First-principles data

crystal & space group & case & method & result \\
\hline
Si$_6$GeCSn$_4$ & C2 & (001)-plane biaxial strain: -1.2% & DFT (PBEsol) & calculated energy gap 0.0 eV \\
Y6ZnAg & I4/mmm & - & DFT (r2SCAN) & volume per atom 29 Å³/atom \\